Computed values

## YCu4Ga6 (space group P-6m2), Ge substituting for Ga (12-fold site), 1 in 18
LDA results
density of states within about 0.4 eV of the Fermi energy: 0.326 states/eV per atom

## PtPdSi4 (space group R-3m)
PBEsol results
density of states within about 0.2 eV of the Fermi energy: 0.336 states/eV per atom

## ScZrRuAg (space group P4mm), (110) surface, 9.0 Å film
r2SCAN+D3(BJ) results
E_vac − EF: 3.9 eV

## (110)-oriented tetragonal Ag1 Zr4 surface (space group I4/m), 15.1 Å thick film
r2SCAN results
E_vac − EF: 3.4 eV

## InAl3As2Sb2 (space group R3m), (11-20) surface, 8.5 Å film
r2SCAN results
E_surf: 0.6 J/m^2

## (100)-oriented orthorhombic zinc tantalate surface (space group Imm2), 8.4 Å thick film
HSE06 results
ionization potential (IP): 7.9 eV

## (110)-oriented cubic Co1 Ir1 Si1 Ti1 surface (space group F-43m), 4.2 Å thick film
r2SCAN results
remark: not the ground state
magnetization M: 0.1 μB per atom

## (100)-oriented tetragonal Co2 Si2 Y1 surface (space group I4/mmm), 7.7 Å thick film
HISS results
remark: doubtful: it includes the strain energy of another functional's geometry
E_surf: 2.6 J/m^2

## (010)-oriented monoclinic scandium dioxide surface (space group C2/m), 5.0 Å thick film
PBEsol results
E_surf: 1.5 J/m^2

## monoclinic Mn1 O4 Pd1 (space group P21/c)
MS1 results
calculated largest energy gap near the Fermi level: 0.638 eV
calculated HOMO-LUMO energy gap ΔEHL: 0.638 eV

## rhombohedral As3 B7 P2 Sb2 (space group R3m), C-on-B substitution (next to 1 As and 3 P), substituted fraction x = 1/28
PBEsol results
substitutional energy: 2.8 eV

## germanium(IV) sulfide-II, neutral H at an interstitial site, 30 atoms per supercell
PBEsol results
largest displacement of a host atom: 0.381 Å

## Ca2RhGeSn (space group C2/m)
r2SCAN results
density of states within about 0.4 eV of the Fermi energy: 0.419 states/eV per atom

## orthorhombic B3 C1 Hf2 (space group Imm2)
RPA@r2SCAN results
E_f: -0.6 eV/atom

## orthorhombic Cr1 Mg11 O36 Si12 (space group Imm2)
r2SCAN+rVV10 results
largest atomic spin magnetic moment: 3.303 μ_B

## cubic Pd1 Ti2 Zn1 (space group F-43m), Sc-on-Ti substitution (next to 4 Pd and 4 Ti), substituted fraction x = 1/16
PBEsol results
substitutional energy: -0.1 eV

## In4Se3S (space group Pm), sheet, 1 layer
rVV10 results
E_f: -0.4 eV/atom

## orthorhombic Co1 Ga2 (space group Fddd)
PBEsol results
incompressibility: 124 GPa

## monoclinic C1 Ga3 P3 Si1 (space group Pm)
r2SCAN results
harmonic average of the effective mass of holes over crystal directions: 0.333 m0
GH: 73.51 GPa
isotropic Young's modulus in the Voigt–Reuss–Hill (VRH) scheme: 179.3 GPa
VRH Poisson's ratio: 0.220
calculated Vickers hardness (empirical relation): 11.10 GPa
longitudinal sound velocity vl (polycrystalline): 7.053 km s⁻¹

## triclinic Nb1 S12 V3 (space group P1)
rev-vdW-DF2 results
ρ: 3.772 g/cm^3
average nearest-neighbor distance: 2.248 Å
a-axis lattice constant: 4.837 Å
lattice constant b: 6.536 Å
c: 8.836 Å
average distance d_avg from Nb to the 8 nearest atoms: 2.518 Å

## rhombohedral Ca4 In3 Mg1 (space group R-3m)
PBEsol results
incompressibility: 36 GPa

## (110)-oriented tetragonal Ga1 Ir2 Zn1 surface (space group P4/mmm), 10.6 Å thick film
r2SCAN results
E_vac − EF: 5.0 eV

## monoclinic S2 Sb3 Sc1 Se4 (space group Pm)
rev-vdW-DF2 results
E_f: -0.6 eV/atom

## YTaO4 (space group I41/amd)
PBEsol results
electron band mass: 0.59 m0

## C1 Ta2, thin film exposing the (11-20) face, thickness t ≈ 8 Å
r2SCAN results
density of states within about 0.2 eV of the Fermi energy: 0.574 states/eV per atom

## (11-20)-oriented trigonal As1 In4 N3 surface (space group P3m1), 9.2 Å thick film
HSE06 results
ionization potential (IP): 4.8 eV

## Mg3ZnSn2O8 (space group Imm2), neutral Zn-on-Sn antisite, 28-atom cell
HSE06 results
calculated largest energy gap near the Fermi level: 2.561 eV
calculated HOMO-LUMO energy gap ΔEHL: 0.000 eV
cell spin magnetic moment: 2 μ_B
largest atomic spin magnetic moment: 0.311 μ_B

## hexagonal Ni1 Pd2 Sc3 Sn3 (space group P-62m), neutral Sc interstitial, 27 atoms per supercell
r2SCAN results
largest displacement of a host atom: 0.752 Å

## Fe4Pt2Pd2Ni, (100) film, about 11 Å thick (on the ordered crystal's own axes), with Mn for the outermost Pd
r2SCAN results
density of states within about 0.2 eV of the Fermi energy: 0.653 states/eV per atom
spin polarisation of the electronic states near the Fermi level: -52.22 %
largest atomic spin magnetic moment: 4.017 μ_B

## TiRhCoSn (space group F-43m), (110) surface, 4.4 Å film
rVV10 results
remark: not the ground state
E_vac − EF: 4.3 eV

## cubic Nb3 Ti1 (space group Fm-3m), Zr-on-Ti substitution, substituted fraction x = 1/8
HSE06 results
density of states within about 0.4 eV of the Fermi energy: 1.339 states/eV per atom

## orthorhombic S4 Sn1 W1 (space group Pmmn), 2D slab, 3 monolayers
rVV10 results
density of states within about 0.2 eV of the Fermi energy: 0.368 states/eV per atom